Computed values

Ge2Bi2S5, sheet, on the lattice of Ge2Bi2Se5 by revTPSS -> electron effective mass 0.15 electron masses
CdZnTe2 in Pna2_1, orthorhombic by MS-B86bl (remark: doubtful: it includes the strain energy of another functional's geometry) -> formation energy -0.4 eV per atom